Task: estimate the r2SCAN+rVV10 result for the etch step (*N)2(*NH)Si(NH2) + HCl(g) → (*N)2(*NH)SiCl + NH3(g) (HCl replacing NH2) on amorphous Si3N4 surface terminated with 4.3 NH2 and 4.3 NH per nm² (Si site with initial Si-N bond lengths of 1.71, 1.71, 1.81 and 1.85 Å, cleavage of the 1.71 Å bond, 1.16 nm² surface cell) (remark: a proton is already shared or passed in the adsorbed state; one patch of a glass that a learned potential made; one site of one small amorphous model; the surface is metastable, as it has a lower form).
Answer: change in zero-point energy upon adsorption, before reaction 0.16 eV

Task: estimate the rev-vdW-DF2//r2SCAN+rVV10 result for the reaction Mg* + 2 Cl* + 2 CH3SH(g) → Mg vacancy + Mg(SCH3)2(g) + 2 HCl(g) at a top Mg atom (originally bonded to 5 Cl) on MgCl2(10-14) surface (surface area of 1.56 nm² per cell) (remark: r2SCAN+rVV10 missed its lab check on which materials etch).
Answer: overall reaction energy per removed atom 4.77 eV